Computed values

epsilon-Fe₅Al₈
functional: r2SCAN+rVV10
density of states within about 0.4 eV of the Fermi level: 0.347 states/eV per atom
spin polarisation near the Fermi level: -32.46 %
largest spin moment on one atom: 2.181 μB

CaCu₃Sn₄O₁₂ (space group Im3̄, #204), O-site S, 1/24 substitution
functional: LDA+U
net spin moment of the cell: 6 μB
largest spin moment on one atom: 0.636 μB

Ca₂CuO₃ (space group Immm, #71)
functional: r²SCAN
density of states within about 0.4 eV of the Fermi level: 0.126 states/eV per atom

In₇NP₆ (space group Cm, #8), P-site Sb (site 3 of 3), 1/12 substitution
functional: r²SCAN
substitution energy: 0.7 eV

La₂RhSe (space group R3̄m, #166), (112̄0) surface, slab thickness = 6.2 Å
functional: AM05
remark: doubtful: it includes the strain energy of another functional's geometry
surface energy: 1.1 J/m2

AgLiCdSiSe₄ (space group I4̄, #82)
functional: HSE
median energy of the optical transitions: 6.506 eV

CsRb₂MgBr₅ (space group Immm, #71), (100) surface, slab thickness = 10.5 Å
functional: HSE
calculated band gap: 4.5 eV

CuNi₃Sn₂Sb (space group Cm, #8), (010) surface, slab thickness = 4.0 Å
functional: SevenNet-l3i5 (machine-learned potential)
surface energy: 0.9 J/m2